Calculated properties

Al7GaN8 (Cm, no. 8), substitutional cadmium impurity at the aluminum site (Cd_Al), an ordered alloy, on the 2a site with 4 N neighbours at a mean 1.90 Å; r²SCAN; distance from the Cd atom to its nearest neighbour, N (charge 0): 2.14 Å; displacement of the Cd atom from the lattice site (charge 0): 0.04 Å; distance from the Cd atom to its nearest neighbour, N (charge -1): 2.18 Å; displacement of the Cd atom from the lattice site (charge -1): 0.03 Å
aluminium nitride, substitutional cadmium impurity at the aluminum site (Cd_Al); DD-RSH-CAM; distance from the Cd atom to its nearest neighbour, N (charge +1): 2.09 Å; displacement of the Cd atom from the lattice site (charge +1): 0.10 Å; distance from the Cd atom to its nearest neighbour, N (charge 0): 2.12 Å; displacement of the Cd atom from the lattice site (charge 0): 0.08 Å; distance from the Cd atom to its nearest neighbour, N (charge -1): 2.15 Å; displacement of the Cd atom from the lattice site (charge -1): 0.02 Å
hexagonal boron nitride, substitutional cadmium impurity at the boron site (Cd_B); HSE06 (remark: this charge state isn't settled); distance from the Cd atom to its nearest neighbour, N (charge +1): 2.14 Å; displacement of the Cd atom from the lattice site (charge +1): 1.32 Å; distance from the Cd atom to its nearest neighbour, N (charge 0): 2.08 Å; displacement of the Cd atom from the lattice site (charge 0): 1.23 Å; distance from the Cd atom to its nearest neighbour, N (charge -1): 2.06 Å; displacement of the Cd atom from the lattice site (charge -1): 1.19 Å
β-trisilicon tetranitride, substitutional cadmium impurity at the silicon site (Cd_Si); DD-RSH-CAM (remark: this charge state isn't settled); distance from the Cd atom to its nearest neighbour, N (charge +2): 2.07 Å; displacement of the Cd atom from the lattice site (charge +2): 1.82 Å; distance from the Cd atom to its nearest neighbour, N (charge -1): 2.05 Å; displacement of the Cd atom from the lattice site (charge -1): 0.15 Å; distance from the Cd atom to its nearest neighbour, N (charge -2): 2.06 Å; displacement of the Cd atom from the lattice site (charge -2): 0.10 Å